DFT results

Q: What does optPBE-vdW give for Sc2GeTe [#194]?
A: The formation energy is -1.08 eV per atom.

Q: What does LAK give for HfZr2N [#71] (remark: doubtful: it includes the strain energy of another functional's geometry)?
A: The formation energy is -0.97 eV per atom.

Q: What does r2SCAN+D3(BJ) give for Mg2ScNbO6 [#12] (remark: doubtful: it includes the strain energy of another functional's geometry)?
A: The formation energy is -3.12 eV per atom.

Q: What does AM05 give for Sr2LiO2Br [R-3m] (remark: doubtful: it includes the strain energy of another functional's geometry)?
A: The formation energy is -2.29 eV per atom.

Task: estimate the AM05 result for Sc2ZrTiAu8 [#139] (remark: doubtful: it includes the strain energy of another functional's geometry).
Answer: formation energy -0.68 eV per atom

Q: What does PET-MAD-S 1.6 (machine-learned potential) give for InAl3P2As2 [#35]?
A: The formation energy is -0.58 eV per atom.

Q: What does TPSS give for W5Cu [#65] (remark: doubtful: it includes the strain energy of another functional's geometry)?
A: The formation energy is 0.31 eV per atom.

Q: What does DFT-PBEsol give for La3YSc2Se3S3 [Cm]?
A: The formation energy is -2.01 eV per atom.

Task: estimate the DFT-PBEsol result for La2SnSi3Sb2 [#69].
Answer: formation energy -0.38 eV per atom

Q: What does r2SCAN+D3(BJ)-ATM give for LuScV2O8 [#82]?
A: The formation energy is -3.19 eV per atom.

Task: estimate the DFT (LDA) result for NaAgAl2S4 [#82].
Answer: formation energy -1.06 eV per atom

Q: What does DFT-r2SCAN give for CsKP2O4 [C2] (remark: doubtful: two programs disagree under PBEsol)?
A: The formation energy is -1.80 eV per atom.